Q: What does B3LYP-D4/C-PCM with no outer waters give for [ReO3(H2PO4)(H2O)2] dissolved in water (distorted octahedral, singlet, ligand bound by 1 phosphoryl O, protonated at phosphoryl O ×2; ligand, in any protonation state: phosphate)?
A: The O-H bond length of the most positive H is 0.975 Å, the zero-point energy is 262.8 kJ/mol and the coordination number of Re is 6.